DFT results

hexagonal ZnS by PBE → lowest Γ-point phonon frequency excluding acoustic modes (imaginary reported as negative) 67.00 cm⁻¹
chalcopyrite MgSiN2, pressurized to 7.5 GPa by PBEsol → atomic volume 10.4 Å3/atom